initially unpassivated gold (100) surface with chlorine adsorbed to an areal density of 0.7 atoms/nm², 1.34 nm² supercell / RPBE//r2SCAN+rVV10 (remark: r2SCAN+rVV10 missed its lab check on level shifts) / electronic work function 5.08 eV / Φ(modified) − Φ(unmodified) 0.23 eV
EtCp overlayer on the (100) face of iridium, supercell area of 1.86 nm² / rev-vdW-DF2 (remark: a forced packing, past saturation) / electron work function at a surface coverage of 3.2 nm⁻² 3.58 eV / average QTAIM (Bader) charge per adsorbate at 3.2 nm⁻² -0.33 e / electron work function at a surface coverage of 3.8 nm⁻² 3.67 eV / average QTAIM (Bader) charge per adsorbate at 3.8 nm⁻² -0.34 e
Pt2Si (I4/mmm), free-standing 0.63 nm diameter [100] nanowire, 8 atoms per repeat, as Pt5Si3 / PBEsol on rescaled r2SCAN geometries (remark: this method missed its lab check on elements' work functions; partly reconstructed from the ideal cut; counted from a Fermi level inside its gap) / workfunction ϕ 5.14 eV
Al-terminated Ni2Al3(10-11) with an adlayer of N atoms, supercell area of 1.21 nm² / rev-vdW-DF2 (remark: the surface itself rearranges) / electron work function at a surface coverage of 10.8 nm⁻² 4.28 eV / average QTAIM (Bader) charge per adsorbate at 10.8 nm⁻² -2.26 e
TiSi2 (Cmcm), free-standing 1.58 nm thick (010) film, 11 atomic layers, both faces Si-terminated and cut 1.99 Å above the next Ti layer / PBEsol on rescaled r2SCAN geometries (remark: this method missed its lab check on elements' work functions) / workfunction ϕ 5.21 eV
AuAl2 (Fm-3m), free-standing 0.64 nm thick (110) film, 3 atomic layers / r2SCAN (remark: this method missed its lab check on elements' work functions) / workfunction ϕ 4.65 eV
Ru2Al3 (I4/mmm), free-standing 0.22 nm thick (110) film, 1 atomic layer / r2SCAN (remark: this method missed its lab check on elements' work functions; magnetic here, unlike the bulk, perhaps spuriously) / workfunction ϕ 4.64 eV
lone Cs atom on a free-standing graphene sheet with a 555777-type double vacancy, adsorbed state, 70-atom supercell of the sheet / r2SCAN+rVV10 / work function Φ from the vacuum level on the atom's side 3.27 eV
NH3 adlayer on the Al-terminated NiAl (100) facet, supercell area of 1.0 nm² / rev-vdW-DF2 / electron work function at a surface coverage of 1.0 nm⁻² 3.56 eV / average QTAIM (Bader) charge per adsorbate at 1.0 nm⁻² -0.10 e / electron work function at a surface coverage of 2.0 nm⁻² 3.08 eV / average QTAIM (Bader) charge per adsorbate at 2.0 nm⁻² -0.12 e / electron work function at a surface coverage of 3.0 nm⁻² 2.70 eV / average QTAIM (Bader) charge per adsorbate at 3.0 nm⁻² -0.14 e
orthorhombic PdSi (Pnma, #62), free-standing 1.38 nm thick (010) film, thickness of 8 atomic planes / RPBE on rescaled r2SCAN geometries (remark: this method missed its lab check on elements' work functions) / workfunction ϕ 4.50 eV
initially unpassivated palladium (111) surface with bromine adsorbed to an areal density of 5.1 atoms/nm², 0.79 nm² supercell / RPBE//r2SCAN+rVV10 (remark: its electronic state is in doubt; r2SCAN+rVV10 missed its lab check on level shifts; r2SCAN+rVV10's magnetism here may be an artefact) / electronic work function 5.08 eV / Φ(modified) − Φ(unmodified) 0.06 eV
W2N (I41/amd), free-standing 0.93 nm diameter [100] nanowire, 24 atoms per repeat, as W16N8 / r2SCAN (remark: this method missed its lab check on elements' work functions) / workfunction ϕ 3.70 eV
Pt2Al3 (P-3m1), free-standing 0.81 nm diameter [0001] nanowire, 17 atoms per repeat, as Al10Pt7 / RPBE on rescaled r2SCAN geometries (remark: this method missed its lab check on elements' work functions) / workfunction ϕ 4.37 eV
orthorhombic SiTi (Pnma, #62), free-standing 1.02 nm diameter [100] nanowire, wire stoichiometry Ti18Si18, 36 atoms in the 1D unit cell / RPBE on rescaled r2SCAN geometries (remark: this method missed its lab check on elements' work functions) / workfunction ϕ 3.84 eV
cubic Nb (Im-3m, #229), free-standing 0.7 nm thick (110) film, slab of 3 atomic layers, ordered N adlayer (6.4 atoms/nm²) on the top surface / PBEsol on rescaled r2SCAN geometries (remark: this method missed its lab check on elements' work functions) / WF (avg. of top and bottom faces) 4.59 eV
initially unpassivated ZrN(100) with sulfur adsorbed to an areal density of 7.2 atoms/nm², 0.84 nm² supercell / rev-vdW-DF2//r2SCAN+rVV10 (remark: a rebuilt layer, which a real surface needn't reach; the slab may be too thin) / electronic work function 5.45 eV / Φ(modified) − Φ(unmodified) 2.73 eV